Simulation summary

transition-state theory on optB88-vdW//r²SCAN+rVV10 gives the reaction GeCl4 → GeCl3* + Cl* (opening one of the surface's Si-O bonds) on dried non-crystalline SiO₂ featuring exposed, strained Si sites and free OH groups at an areal density of 1.4 nm⁻² (cell footprint 1.45 nm², gas pressure set to 10 Pa) (remark: r2SCAN+rVV10 missed its lab check on sticking probabilities; one patch of a glass that a learned potential made; the product can fall back, so it assumes a further step that takes 1 s; the slab has a lower form; with estimated vibrations) a log10(r_net / s⁻¹) per site at 150 °C, competing reactions neglected of -1.4, a log10(r_net / s⁻¹) per site at 250 °C, competing reactions neglected of -3.6, a log10(r_net / s⁻¹) per site at 350 °C, competing reactions neglected of -5.1 and a log10(r_net / s⁻¹) per site at 450 °C, competing reactions neglected of -6.1.

transition-state theory on rev-vdW-DF2//r²SCAN+rVV10 predicts that the reaction Hf(NMe2)4 → C8H23HfN4* + H* (by C-H scission; Hf(NMe2)4 = tetrakis(dimethylamido)hafnium) at a full inhibitor layer of trimethoxy(propyl)silane (bound by Si(nPr)(OMe)3 → SiC6H15O3* + ½ H2; 1.9 per nm²), less one molecule per cell, on clean (0001) facet of Ru (cell footprint 1.57 nm², gas pressure set to 10 Pa) (remark: not checked against measurements; an unconfirmed saddle; assumes that the H is carried off; with estimated vibrations) has a log10(r_net / s⁻¹) per site at 150 °C, competing reactions neglected of 4.1, a log10(r_net / s⁻¹) per site at 250 °C, competing reactions neglected of 4.1 and a log10(r_net / s⁻¹) per site at 350 °C, competing reactions neglected of 3.6.

transition-state theory on r²SCAN+rVV10 gives the reaction SiMe2(nBu)(NMe2) → SiMe2(nBu)* + NMe2* (SiMe2(nBu)(NMe2) = butyl(dimethylamino)dimethylsilane) on amorphous Al2O3 with 7.2 OH per nm² (2.22 nm² cell, gas at 10 Pa) (remark: this method missed its lab check on sticking probabilities; one patch of a glass that a learned potential made; the product can fall back, so it assumes a further step that takes 1 s; the slab has a lower form; with estimated vibrations) a log10(r_net / s⁻¹) per site at 150 °C, competing reactions neglected of -19.2, a log10(r_net / s⁻¹) per site at 250 °C, competing reactions neglected of -18.9, a log10(r_net / s⁻¹) per site at 350 °C, competing reactions neglected of -18.7 and a log10(r_net / s⁻¹) per site at 450 °C, competing reactions neglected of -18.6.

transition-state theory on rev-vdW-DF2//r²SCAN+rVV10 gives the reaction O-H* + Hf(MeCp)2Me(OMe) → O-Hf(MeCp)2(OMe)* + CH4 (Hf(MeCp)2Me(OMe) = methoxo(methyl)bis(methylcyclopentadienyl)hafnium) at a full inhibitor layer of bis(dimethylamino)dimethylsilane (bound by SiMe2(NMe2)2 + H* → SiC4H12N* + C2H7N; 1.7 per nm²) on a-HfO₂ with an OH site density of 6.7 sites/nm² (cell footprint 1.19 nm², gas pressure set to 10 Pa) (remark: not checked against measurements; a surface atom is drawn up, over an unknown barrier; an unconfirmed saddle; one patch of a glass that a learned potential made; the separated products may be too high; with estimated vibrations) a log10(r_net / s⁻¹) per site at 150 °C, competing reactions neglected of -23.0, a log10(r_net / s⁻¹) per site at 250 °C, competing reactions neglected of -19.5 and a log10(r_net / s⁻¹) per site at 350 °C, competing reactions neglected of -17.2.

transition-state theory on rev-vdW-DF2//r²SCAN+rVV10 predicts that the reaction [C4H7O2]* + Mo(CO)6 → [C4H7O2]Mo(CO)5* + CO at a full inhibitor layer of butanoic acid (bound by nPrCOOH + NH2* → C4H7O2* + NH3; 4.3 per nm²) on amorphous Si₃N₄, surface groups: 4.3 NH₂/nm² + 4.3 NH/nm² (cell footprint 1.16 nm², gas pressure set to 10 Pa) (remark: not checked against measurements; its edge-sharing tetrahedra may be unusually reactive; one patch of a glass that a learned potential made; the slab has a lower form; with estimated vibrations) has a log10(r_net / s⁻¹) per site at 150 °C, competing reactions neglected of -13.5, a log10(r_net / s⁻¹) per site at 250 °C, competing reactions neglected of -11.0 and a log10(r_net / s⁻¹) per site at 350 °C, competing reactions neglected of -9.3.